DFT results

Q: What does HSE06 on r2SCAN geometries give for an O atom (bonded to 1 In and 4 Zn; to 2 In and 3 Zn without the defect; 2.77 Å from the defect) at interstitial H (charge -1; as H on metal; nearest metals In at 1.9 Å, In at 1.9 Å, In at 3.1 Å, Zn at 3.1 Å and Zn at 3.2 Å) in a-InZnO (In:Zn = 1:2) (remark: such values missed their lab check; a learned potential made the glass; usually not the lowest form at this charge)?
A: The ¹⁷O quadrupolar coupling constant C_Q is 3.14 MHz.

Task: estimate the HSE06 on r2SCAN geometries result for an O atom (bonded to 1 Ga and 2 Zn; 3.35 Å from the defect) at an O vacancy holding one H (charge -1; as H on metal; the missing O was bonded to 1 In, 1 Ga and 2 Zn; nearest metals Zn at 1.9 Å, Zn at 1.9 Å, In at 2.5 Å, Ga at 2.9 Å and In at 3.4 Å) in In-Ga-Zn oxide (amorphous, 1:1:2 metal atomic ratio) (remark: such values missed their lab check; a learned potential made the glass; it may ionize in a larger cell; metals trap two of the electrons, and in HSE06 such forms are almost never as stable as charge +1; includes a lasting rearrangement of the glass).
Answer: ¹⁷O quadrupolar coupling constant C_Q -3.28 MHz

Task: estimate the r2SCAN with semicore states result for an O atom (bonded to 1 In, 1 Ga and 1 Zn at 1.81 to 2.17 Å) in a-InGaZnO₄ cooled at a rate of 3 × 10¹² K/s (defect-free, melt-quenched sample 4) (remark: such values missed their lab check; a learned potential made the glass).
Answer: ¹⁷O quadrupolar coupling constant C_Q 5.70 MHz

Task: estimate the r2SCAN with semicore states result for an O atom (bonded to 1 In, 1 Ga and 2 Zn at 1.94 to 2.17 Å) in In-Ga-Zn oxide (amorphous, 3:2:1 metal atomic ratio) (defect-free, melt-quenched sample 1) (remark: such values missed their lab check; a learned potential made the glass; the sign means little, as η is near 1).
Answer: ¹⁷O quadrupolar coupling constant C_Q 3.49 MHz

Q: What does r2SCAN meta-GGA give for an O atom (bonded to 1 In, 1 Ga and 1 Zn; 2.88 Å from the defect) at an O vacancy holding one H (charge -1; as H on metal; the missing O was bonded to 2 Ga and 1 Zn; nearest metals Zn at 1.9 Å, Ga at 2.0 Å, Ga at 2.7 Å, Ga at 3.2 Å and In at 3.4 Å) in In-Ga-Zn oxide (amorphous, 1:3:2 metal atomic ratio) (remark: such values missed their lab check; a learned potential made the glass; metals trap two of the electrons, and in HSE06 such forms are almost never as stable as charge +1)?
A: The ¹⁷O quadrupolar coupling constant C_Q is 3.65 MHz and the quadrupolar asymmetry parameter η_Q is 0.58.

Q: What does r2SCAN meta-GGA give for an O atom (neighbours Ga at 1.85 Å (which has 4 O), Zn at 1.98 Å (4 O), Zn at 2.00 Å (4 O), Zn at 2.31 Å (4 O); 3.37 Å from the defect) at an O vacancy holding one H (charge +1; as H on metal; the missing O was bonded to 2 Ga and 1 Zn; nearest metals Ga at 1.8 Å, Zn at 1.9 Å, Zn at 2.5 Å, Ga at 3.2 Å and Zn at 3.6 Å) in a-GaZnO (Ga:Zn = 1:2) (remark: such values missed their lab check; a learned potential made the glass; includes a lasting rearrangement of the glass)?
A: The ¹⁷O quadrupolar coupling constant C_Q is 2.76 MHz and the quadrupolar asymmetry parameter η_Q is 0.16.

Q: What does HSE06 on r2SCAN geometries give for an O atom (bonded to 2 Ga and 1 Zn; 3.36 Å from the defect) at interstitial H (charge -1; as H on metal; nearest metals Zn at 1.6 Å, Ga at 2.6 Å, Zn at 2.6 Å, Zn at 3.0 Å and Ga at 3.1 Å) in amorphous Ga-Zn oxide (Ga:Zn = 1:1) (remark: such values missed their lab check; a learned potential made the glass; usually not the lowest form at this charge)?
A: The ¹⁷O quadrupolar coupling constant C_Q is 6.40 MHz.

Task: estimate the r2SCAN meta-GGA result for an O atom (bonded to 2 In and 2 Zn; 3.17 Å from the defect) at an O vacancy (charge +2; the missing O was bonded to 1 In, 1 Ga and 2 Zn; nearest metals Zn at 2.3 Å, Zn at 2.3 Å, Ga at 2.9 Å, Ga at 3.2 Å and In at 3.7 Å) in In-Ga-Zn oxide (amorphous, 4:2:3 metal atomic ratio) (remark: such values missed their lab check; a learned potential made the glass; includes a lasting rearrangement of the glass).
Answer: ¹⁷O quadrupolar coupling constant C_Q 2.72 MHz and quadrupolar asymmetry parameter η_Q 0.54

Q: What does LAK on r2SCAN geometries give for an O atom (bonded to 3 Ga; 2.75 Å from the defect) at an O vacancy (charge 0; the missing O was bonded to 3 Ga; nearest metals Ga at 1.5 Å, Ga at 1.7 Å, Ga at 2.2 Å, Ga at 3.3 Å and Ga at 3.5 Å) in amorphous-phase Ga₂O₃ (remark: such values missed their lab check; a learned potential made the glass)?
A: The ¹⁷O quadrupolar coupling constant C_Q is 6.25 MHz.

Task: estimate the r2SCAN meta-GGA result for an O atom (bonded to 3 In and 1 Ga at 2.14 to 2.25 Å) in a-InGaO (In:Ga = 1:1) (defect-free, melt-quenched sample 3) (remark: such values missed their lab check; a learned potential made the glass).
Answer: ¹⁷O quadrupolar coupling constant C_Q 1.87 MHz and quadrupolar asymmetry parameter η_Q 0.07

Task: estimate the LAK on r2SCAN geometries result for an O atom (bonded to 1 In and 3 Ga; 2.82 Å from the defect) at interstitial H (charge -1; as H on metal; nearest metals Ga at 1.6 Å, Ga at 2.2 Å, Ga at 3.2 Å, Ga at 3.3 Å and In at 3.4 Å) in In-Ga-Zn oxide (amorphous, 1:4:1 metal atomic ratio) (remark: such values missed their lab check; a learned potential made the glass; usually not the lowest form at this charge; includes a lasting rearrangement of the glass).
Answer: ¹⁷O quadrupolar coupling constant C_Q 3.64 MHz

Q: What does r2SCAN meta-GGA give for an O atom (bonded to 2 In and 2 Ga at 1.88 to 2.51 Å) in In-Ga-Zn oxide (amorphous, 2:1:1 metal atomic ratio) (defect-free, melt-quenched sample 4) (remark: such values missed their lab check; a learned potential made the glass; the sign means little, as η is near 1)?
A: The ¹⁷O quadrupolar coupling constant C_Q is 2.72 MHz and the quadrupolar asymmetry parameter η_Q is 0.98.

Q: What does LAK on r2SCAN geometries give for an O atom (bonded to 1 In, 1 Ga and 2 Zn at 1.85 to 2.39 Å) in In-Ga-Zn oxide (amorphous, 3:1:2 metal atomic ratio) (defect-free, melt-quenched sample 3) (remark: such values missed their lab check; a learned potential made the glass)?
A: The ¹⁷O quadrupolar coupling constant C_Q is -3.56 MHz.

Q: What does LAK on r2SCAN geometries give for an O atom (bonded to 1 In and 3 Zn; 3.53 Å from the defect) at an O vacancy holding one H (charge +1; as H on metal; the missing O was bonded to 4 Zn; nearest metals Zn at 1.8 Å, Zn at 1.8 Å, Zn at 2.4 Å, Zn at 2.9 Å and Zn at 3.1 Å) in a-InZnO (In:Zn = 1:5) (remark: such values missed their lab check; a learned potential made the glass)?
A: The ¹⁷O quadrupolar coupling constant C_Q is 1.87 MHz.

Q: What does r2SCAN meta-GGA give for an O atom (bonded to 2 In and 2 Zn; 2.33 Å from the defect) at interstitial H (charge +1; as a hydroxyl; nearest metals Zn at 2.5 Å, In at 2.6 Å, In at 2.6 Å, Zn at 2.6 Å and Zn at 2.9 Å) in a-InZnO (In:Zn = 1:1) (remark: such values missed their lab check; a learned potential made the glass; includes a lasting rearrangement of the glass)?
A: The ¹⁷O quadrupolar coupling constant C_Q is 2.66 MHz and the quadrupolar asymmetry parameter η_Q is 0.51.

Task: estimate the HSE06 on r2SCAN geometries result for an O atom (bonded to 1 In and 3 Zn; 3.16 Å from the defect) at an O vacancy (charge +2; the missing O was bonded to 1 In, 1 Ga and 2 Zn; nearest metals Zn at 1.8 Å, In at 2.1 Å, Zn at 2.5 Å, Ga at 2.7 Å and Zn at 3.1 Å) in amorphous In-Ga-Zn oxide (In:Ga:Zn = 2:1:3) (remark: such values missed their lab check; a learned potential made the glass; includes a lasting rearrangement of the glass).
Answer: ¹⁷O quadrupolar coupling constant C_Q 3.07 MHz